* C₃Ga₂Hf₅ (R3̄m), (011̄5) slab: DFT-r2SCAN surface energy 2.20 J/m²
* AlIn₈Sc₇Se₁₆ (C2/m), (121̄) slab: DFT-r2SCAN surface energy 0.34 J/m²
* Cu₂O₂Tl (Imma), (121) slab: DFT-r2SCAN surface energy 0.64 J/m²
* LiN₅Ti₄ (I4/m), (001) slab: DFT-r2SCAN surface energy 1.28 J/m²
* Pb2P3O10 (Cm), (11-1) surface: DFT-r2SCAN surface energy 0.48 J/m²
* InNi₂Tb (Pmma), (001) slab, treated as non-magnetic: DFT-r2SCAN surface energy 0.87 J/m²
* Ta₂B (ditantalum boride) (I4/m), (110) slab: DFT-r2SCAN surface energy 3.52 J/m²
* GaIn₃O₆ (Ia3̄), (111) slab: DFT-r2SCAN surface energy 0.96 J/m²